{"compound": "Pd13Te3", "space_group": "Fd-3m", "system": "S substituting for Te (site 2 of 2), 1 in 6", "method": "r2SCAN meta-GGA", "density of states within about 0.4 eV of the Fermi level [states/eV per atom]": 0.606}